We ran rev-vdW-DF2 on the decomposition of chemisorbed or physisorbed CH2CC to surface-bound CHCC and H on Al/Ru-terminated RuAl(110) (remark: not checked against measurements) and found that its reaction energy (each species adsorbed separately) is -0.17 eV.
When the reaction SiH3Cl* → SiH3* + Cl* on Si-terminated TaSi2(10-12) precovered with 9.2 Cl per nm² (1.53 nm² cell) is calculated with RPBE//rev-vdW-DF2 (remark: not checked against measurements; the surface itself rearranges; the layer rearranges into a lower form than its reference; the layer rearranges into a higher form than its reference, and a lower one may exist; an adsorbed state may be short-lived; the layer has a lower arrangement that the search missed; may include a further rebuilding of the surface; the layer is metastable), the reaction energy (each species adsorbed separately) is 2.82 eV.
When the decomposition of surface-bound CF2 to surface-bound CF and fluorine adatom on Rh(100) is calculated with RPBE//rev-vdW-DF2 (remark: not checked against measurements), the reaction energy (each species adsorbed separately) is -0.77 eV.
We ran optB88-vdW//rev-vdW-DF2 on the reaction Si3H8* → SiH3SiH2* + SiH3* on Si-terminated CoSi2(111) precovered with 0.7 iPr-dad per nm² (1.49 nm² cell, iPr-dad: 1,4-diisopropyl-1,4-diazabutadiene) (remark: not checked against measurements) and found that its reaction energy (each species adsorbed separately) is -1.30 eV.
We ran rev-vdW-DF2 on the reaction Al(N(CH3)2)(acac)* → Al(N(CH3)2)* + acac* on Al-terminated Ni2Al3(10-11) (acac: acetylacetonate) (remark: this method puts whole depositions too far uphill) and found that its reaction energy (each species adsorbed separately) is 0.27 eV.
We ran rev-vdW-DF2 on the MoSi2(110) surface step SiIOH(a) → SiOH(a) + I(a) (tetragonal phase, Mo/Si-terminated) (remark: not checked against measurements) and found that its reaction energy (each species adsorbed separately) is -0.16 eV.
We ran rev-vdW-DF2 on CH3CH2OH(ads) → CH3CH2O(ads) + H(ads) on Mo(110) at an I precoverage of 5.3 nm⁻² (surface cell area 1.12 nm²) (remark: not checked against measurements; the layer rearranges into a higher form than its reference, and a lower one may exist) and found that its reaction energy (each species adsorbed separately) is -1.01 eV.
We ran r2SCAN+rVV10 on the etch step (*Si)SiH3 + *Si-H → *Si-*Si + SiH4(g) (SiH4 leaving, with a neighbour's H; once the site has reacted with 2 H2) on hydrogen-terminated silicon (110) with one Si-H bond per top-layer atom (1.25 nm² surface cell) (remark: not checked against measurements; may include the relief of strain in an etched pit) and found that its reaction energy (to the adsorbed products, before desorption) is -0.07 eV.
When the decomposition of surface-bound CH2NCH2 to surface-bound CH2NCH and hydrogen adatom on Pt(111) is calculated with RPBE//rev-vdW-DF2 (remark: not checked against measurements), the reaction energy (each species adsorbed separately) is -0.09 eV.
When the reaction Ti(Cp)* + H* → Ti* + CpH* on Si/Ti-terminated C54-TiSi2(131) (axes a < b < c) is calculated with optB88-vdW//rev-vdW-DF2 (remark: this method puts whole depositions too far uphill), the reaction energy (each species adsorbed separately) is 1.53 eV.
We ran RPBE//rev-vdW-DF2 on the reaction SiH3Cl* → SiH2Cl* + H* on Si-terminated IrSi(011) (axes b < a < c) precovered with 4.4 PF3 per nm² (surface cell area 1.57 nm²) (remark: not checked against measurements) and found that its reaction energy (each species adsorbed separately) is 0.23 eV.
We ran rev-vdW-DF2//r2SCAN+rVV10 on the reaction AsH2* → AsH* + H* (decomposition of an adsorbed fragment; the group's H moves to a surface Ge atom that is bonded to its site, and its As atom bonds to a surface Ge atom that is bonded to its site) at neighbouring atoms of two dimers in one row (Ge-AsH2 and Ge-H) on otherwise clean Ge(001)-2×1 (2.56 nm² cell) (remark: not checked against measurements) and found that its reaction energy is -0.16 eV and its reaction energy (to the product, at the best site found) is -0.41 eV.
We ran r2SCAN+rVV10//rev-vdW-DF2 on the reaction CH3CCHC(CH2)O* → CH3CCHCCH2* + O* on Al/Cu-terminated θ-CuAl2(101) (remark: not checked against measurements) and found that its reaction energy (each species adsorbed separately) is -1.12 eV.
We ran RPBE//rev-vdW-DF2 on the reaction AlH2(N(CH3)2)* → AlH2* + N(CH3)2* on Al/Cu-terminated η2-CuAl(001) (axes b < c < a) (remark: this method puts whole depositions too far uphill) and found that its reaction energy (each species adsorbed separately) is 0.42 eV.
We ran HSE06-D3(BJ)//r2SCAN+rVV10 on the etch step *Ga + *OH + HCl(g) → *Ga-Cl + H2O(g) (HCl turning OH into H2O) on GaAs(110):OH,H (one OH per top Ga, one H per top As) (1.35 nm² surface cell) (remark: not checked against measurements; the surface is metastable, as it has a lower form) and found that its reaction energy (from the separated reactants to the separated products) is -0.91 eV, its reaction energy (from the separated reactants to the adsorbed products, before desorption) is -1.43 eV and its desorption energy of the gaseous product is 0.51 eV.
We ran RPBE//rev-vdW-DF2 on the decomposition of chemisorbed or physisorbed Ti(CH3)Cl3 to surface-bound Ti(CH3)Cl2 and Cl on Si/Ti-terminated Ti5Si3(0001) (remark: this method puts whole depositions too far uphill; the program warned about an electronic state) and found that its reaction energy (each species adsorbed separately) is -1.64 eV.
When Al(CH3)Cl2* dissociation into AlCl2* and CH3* on Co(0001) is calculated with optB88-vdW//rev-vdW-DF2 (remark: this method puts whole depositions too far uphill; a bond is so stretched that an adsorbate may be little more than its pieces), the reaction energy (each species adsorbed separately) is 0.14 eV.
We ran r2SCAN+rVV10//rev-vdW-DF2 on the elementary reaction cyclo[CH2CH2CH2CH2CH]_ads → cyclo[CH2CH2CH2CHCH]_ads + H_ads over Al-terminated D023-type ZrAl3(110) (remark: not checked against measurements) and found that its reaction energy (each species adsorbed separately) is 0.05 eV.
When the dissociation of adsorbed N2O into NO* and N* on Ru(0001) bearing 1.3 hexafluoroacetylacetonate per nm² (1.59 nm² cell, hfac: hexafluoroacetylacetonate) is calculated with rev-vdW-DF2 (remark: not checked against measurements), the reaction energy (each species adsorbed separately) is -2.32 eV.
When the reaction Hf(CH3OH)(MeCp)2(NH2)* → Hf(MeCp)2(NH2)* + CH3OH* on Hf/N-terminated HfN(100) is calculated with RPBE//rev-vdW-DF2 (remark: this method puts whole depositions too far uphill), the reaction energy (each species adsorbed separately) is -0.56 eV.
We ran PBE0-D3(BJ) on r2SCAN+rVV10 geometries on the reaction Si-CH3 + CH3OH → Si-OCH3 + CH4 of one molecule with one Si-CH3 bond in p-OSG (SiCOH) with 2 CH3 per 3 Si (cell composition Si27C18O45H54) (attack on Si bonded to 3 O and 1 C, cleaving one 1.85 Å bond to C that carries 3 H and 1 Si, at 111°, 111° and 112° to that bond, site chosen for low product energy) (remark: the same calculation in r2SCAN+rVV10 missed its lab check on reaction energies; the glass is a bond-switching model) and found that its reaction energy (from the free gas and the empty glass, with the by-product removed to the gas, negative if favourable) is -1.18 eV.
We ran r2SCAN on r2SCAN+rVV10 geometries on the reaction Zn-O + NH3 → Zn-NH2 + H-O of one molecule with one Zn-O bond in amorphous ZnSnO3 (mean over 3 typical bonds) (remark: the same calculation in r2SCAN+rVV10 missed its lab check on reaction energies; a learned potential made the glass; the search is unsure in glasses with a metal; at some sites it includes a lasting rearrangement of the glass; at some sites the energy may include a settling of the glass) and found that its reaction energy (from the free gas and the empty glass, negative if favourable) is 1.42 eV.
When the reaction Ir(EtCp)(cod)* → Ir(cod)* + (EtCp)* on Ir(100) (cod: 1,5-cyclooctadiene) is calculated with optB88-vdW//rev-vdW-DF2 (remark: this method puts whole depositions too far uphill), the reaction energy (each species adsorbed separately) is -3.90 eV.
When the reaction SbH* → Sb* + H* (decomposition of an adsorbed fragment; the group's H moves to a surface Si atom that is two bonds from its site) bridging the two atoms of one dimer (Si and Si) on otherwise clean pseudomorphic Si0.5Ge0.5(001)-2×1 on Si (−2.0% in-plane strain) (2.36 nm² surface cell) is calculated with r2SCAN+rVV10 (remark: not checked against measurements; one random arrangement of the alloy), the reaction energy is -0.24 eV and the reaction energy (to the product, at the best site found) is -0.38 eV.